α-Al2O3 [R-3c], Tc on Al's site, charge +1, spin 3/2, about C3 symmetry, nucleus: O with 3 Al at 1.86 to 2.01 Å and 1 Tc at 1.96 Å, 1.96 Å from the atom with the most spin, mean of 3 alike / HSE06 hybrid DFT (remark: the sign means little, as η is near 1) / quadrupole coupling eQVzz/h of ¹⁷O 2.69 MHz / field-gradient asymmetry η 0.93
monoclinic O₂Zr, S_O center, charge +3, spin 1/2, on the O site with 3 Zr at a mean 2.09 Å, about C1 symmetry, nucleus: O with 4 Zr at 2.12 to 2.31 Å, 2.89 Å from the atom with the most spin / r²SCAN on HSE06 geometries (remark: this charge is never the stable one) / quadrupole coupling eQVzz/h of ¹⁷O -0.70 MHz / net spin on the atom (in its Voronoi cell) 0.026 electrons
HfZrO4 [Pc], Ga on Hf's site next to a vacancy of O, polar orthorhombic phase, Hf and Zr in alternate (001) planes, charge 0, spin 1/2, on the O site with 2 Hf and 1 Zr at a mean 2.11 Å, about C1 symmetry, nucleus: O with 1 Ga at 2.06 Å, 2 Zr at 2.14 to 2.28 Å and 1 Hf at 2.21 Å, 2.06 Å from the atom with the most spin / r²SCAN on HSE06 geometries (remark: this charge is never the stable one) / quadrupole coupling eQVzz/h of ¹⁷O -1.69 MHz / net spin on the atom (in its Voronoi cell) 0.046 electrons
β-Ga₂O₃, vanadium incorporated on the Ga sublattice, charge 0, spin 1, on the Ga site with 6 O at a mean 2.00 Å, about Cs symmetry, nucleus: O with 2 Ga at 1.84 Å and 1 V at 1.95 Å, 1.95 Å from the atom with the most spin / r²SCAN on HSE06 geometries / quadrupole coupling eQVzz/h of ¹⁷O 4.67 MHz / net spin on the atom (in its Voronoi cell) 0.005 electrons